First-principles data

1. zinc blende ZnS, tungsten at an interstitial site: DFT-r2SCAN distance between W and its nearest neighbor S in the +3 charge state 2.59 Å, distance between W and its nearest neighbor Zn in the +2 charge state 2.54 Å, distance between W and its nearest neighbor Zn in the +1 charge state 2.52 Å, distance between W and its nearest neighbor Zn in the 0 charge state 2.51 Å, distance between W and its nearest neighbor S in the -1 charge state 2.41 Å